rhombohedral Al8Sc3Ta (R3m, no. 160) was studied in r²SCAN, where its unscreened plasma energy of free electrons equals 2.61 eV, its least unscreened plasma energy over polarisations equals 2.04 eV, its lowest plasmon equals 15.95 eV, its sunlight absorbed by an opaque piece equals 41 %, its daylight through a 10 nm film equals 15 % and its width of hyperbolic range equals 0.00 eV.

tetragonal MoPt4V (P4/mmm, no. 123) was studied in r²SCAN, where its electrons per atom (filled shells, V 3d) equals 3.8, its band centre from the Fermi level (filled shells, V 3d) equals -1.95 eV, its electrons per atom (filled shells, Mo 4d) equals 5.2, its band centre from the Fermi level (filled shells, Mo 4d) equals -3.22 eV, its electrons per atom (filled shells, Pt 5d) equals 8.9 and its band centre from the Fermi level (filled shells, Pt 5d) equals -3.86 eV.

Within r²SCAN, monoclinic C3In3Nb2Ti4 (C2/c, no. 15) is found to have a states at the Fermi level per eV per atom of its element (Ti 3d) of 0.76, a states at the Fermi level per eV per atom of its element (Nb 4d) of 0.73, a states at the Fermi level per eV per atom of its element (In 5s) of 0.014, a states at the Fermi level per eV per atom of its element (In 5p) of 0.11 and a states at the Fermi level per eV per atom of its element (C 2p) of 0.031.

Mg2FeO3 (Cm) was studied in r2SCAN+U, where its electrons per atom (filled shells, Fe 3d) equals 6.2, its band centre from the valence band top (filled shells, Fe 3d) equals -3.43 eV, its electrons per atom (filled shells, O 2p) equals 5.4 and its band centre from the valence band top (filled shells, O 2p) equals -3.94 eV.

orthorhombic AuLa2Zn5 (Cmcm, no. 63) was studied in r²SCAN, where its electrons per atom (filled shells, La 5d) equals 2.7, its band centre from the Fermi level (filled shells, La 5d) equals -2.15 eV, its electrons per atom (filled shells, La 4f) equals 0.2, its band centre from the Fermi level (filled shells, La 4f) equals -1.55 eV, its electrons per atom (filled shells, Au 5d) equals 9.6 and its band centre from the Fermi level (filled shells, Au 5d) equals -4.89 eV.

monoclinic AlCa3P3 (P2_1/c, no. 14) was studied in r2SCAN shifted to the HSE06 gap, where its refractive index at 589 nm (at 27° from c) equals 2.99, its refractive index at 589 nm (along b) equals 3.07 and its refractive index at 589 nm (at 36° from a) equals 3.10.

Within r²SCAN, tetragonal AlBCu2Se4 (I-4, no. 82) is found to have a bulk over shear modulus of 2.07, a longitudinal sound speed of 5.12 km/s, a transverse sound speed of 2.78 km/s, a mean sound speed of 3.10 km/s, a Debye temperature of 344 K and a minimum lattice thermal conductivity of 0.83 W/(m K).

The 119Sn Mössbauer spectrum of Ca4Ag3Sn (Pmm2) was studied in r²SCAN, where its isomer shift against CaSnO3 or SnO2 (Sn) equals 2.01 mm/s, its quadrupole splitting (Sn) equals -1.16 mm/s, its field gradient Vzz (Sn) equals 13.8 ×10²¹ V/m² and its field gradient's asymmetry (Sn) equals 0.28.